| crystal | symmetry | functional | remark | total magnetic moment per atom [Bohr magnetons per atom] |
|---|---|---|---|---|
| Cs12Cu5V6O24 | C2/m | r2SCAN+U | the magnetic order is undecided | 0.02 |
| TlAgAlOF5 | Imma | r2SCAN+rVV10 | - | 0.00 |
| La7Po8 | Fm-3m | r2SCAN+rVV10 | - | 0.00 |
| scheelite-type SrMoO4 | I41/a | r2SCAN+U | - | 0.00 |
| CuMgHg2GaTe5 | C2221 | r2SCAN+rVV10 | - | 0.00 |
| PaBi | R-3m | r²SCAN | - | 0.00 |
| Na6Fe3(PO4)4 | P-1 | r2SCAN+U | the magnetic order is undecided | 0.14 |
| Cs2In2Sb2I | I4/mmm | r2SCAN+rVV10 | - | 0.00 |
| PtAu3H | P3m1 | r²SCAN | - | 0.00 |
| skutterudite RuSb3 | - | r²SCAN | the magnetic order is undecided | 0.04 |
| Cs2NaAs3O9 | P63/m | r²SCAN | - | 0.00 |
| FeTi3Nb2O12 | Pmna | r2SCAN+U | - | 0.00 |
| Sr6ScAl(BO3)6 | R-3 | r²SCAN | - | 0.00 |
| Li2Sn2TeSe2 | R-3m | r2SCANh | - | 0.00 |
| Ac2Hf2O5S2 | I4/mmm | r²SCAN | - | 0.00 |
| InAsF6 | R-3 | r2SCAN+rVV10 | - | 0.00 |